NiMg5O6 (C2/m, no. 12), T = 300 K by r²SCAN+U => frequency below which heat is carried in 100 nm grains (50%) 177 cm-1, frequency below which heat is carried in 100 nm grains (90%) 422 cm-1